Simulation summary

a (010)-oriented Be2ZnTe3 surface (space group Cc) (18.3 Å film) was studied in mBEEF, where its ionisation energy equals 5.6 eV.
Fe5Mn2Ni5 (space group C2/m) was studied in MEAM (force field), where its average volume per atom equals 12 Å3/atom.
Within PET-OMAD-S (machine-learned potential), CsRb3Ge2Cl6Br2 (space group Amm2) is found to have an enthalpy of formation of -1.5 eV atom⁻¹.
Within HSE12, a (100)-oriented MgZn2S2Te surface (space group Imm2) (10.0 Å film) is found to have a computed band gap of 2.8 eV.
a (11-20)-oriented Cd3ZnS3Te surface (space group P3m1) (10.3 Å film) was studied in OFR2, where its CBM depth below vacuum equals 4.0 eV.
Within HSE06, P substituting for O in Cu6InO8 (space group I4/mmm) (1 in 16) is found to have a substitution energy of 2.6 eV.
A neutral gallium monovacancy (5-fold site) in Ca3Pt2Ga9 (space group C2/m) (28-atom cell, from the pure elements) was studied in rev-vdW-DF2 (remark: doubtful: it includes the strain energy of another functional's geometry), where its E_form equals 1.1 eV.
Within PBEsol+DMFT, a (11-20)-oriented Ru5Co2 surface (space group R-3m) (4.0 Å film) is found to have a maximum long-time d-shell magnetic moment in the paramagnetic phase of 1.133 Bohr magnetons, a largest unscreened (instantaneous) d-shell local moment of 1.744 Bohr magnetons and a quasiparticle mass renormalisation of 2.140.
Within rVV10, a sheet of CdSnSCl2 (space group Cmcm) (2 layers) is found to have a CBM depth below vacuum of 3.4 eV.
Within LDA, a (010)-oriented Y2BiSbO8 surface (space group Cmmm) (7.2 Å film) is found to have a CBM depth below vacuum of 6.6 eV.
Within PET-MAD-S 1.6 (machine-learned potential), the neutral carbon self-interstitial in Si6C5Ge (space group C222) (72-atom cell, from the pure elements) is found to have an E_form of 4.5 eV.
Within rev-vdW-DF2, gamma-H4NBr is found to have an electron effective mass of 0.34 mₑ.